Simulation summary

self-trapped holes (a peroxide at charge +2) in amorphous InGaZnO4 of low density (5.53 g/cm³), on atoms within a few Å of an O site at the top of the valence band, originally bonded to Ga at 1.95 Å, Zn at 1.97 Å, Zn at 2.04 Å, Zn at 2.08 Å / r2SCAN (remark: a learned potential made the glass; not checked against measurements, and a related check on crystals missed; one site in one model) / (0/2+) level's depth below the conduction band minimum: 1.08 eV / (0/2+) level relative to the valence band maximum: 0.19 eV